Within PBEsol, a (110) slab of Fe (with a thickness of about 10 Å) is found to have an average DOS within approximately ±0.2 eV of the Fermi level of 1.152 states/eV per atom, a spin polarization near the Fermi level of 9.83 % and a highest spin moment of any atom of 2.546 Bohr magnetons.
Within PBE, a (100)-oriented TiGeSb surface (P4/nmm) (slab thickness = 9.2 Å) is found to have an average DOS within approximately ±0.2 eV of the Fermi level of 0.733 states/eV per atom.